r2SCAN meta-GGA run on TlPbBr3 (space group Pnma) finished: E_form = -1.16 eV atom⁻¹
PET-OMat-S (machine-learned potential) run on MnFe2PtPd2 (space group C2/m) finished: E_form = -0.17 eV atom⁻¹
SOGGA11 run on Zr2AuIn3 (space group R-3m) finished: E_form = -0.26 eV atom⁻¹
DFT-LDA run on TaTi2 (space group Cmmm) (remark: doubtful: it includes the strain energy of another functional's geometry) finished: E_form = 0.11 eV atom⁻¹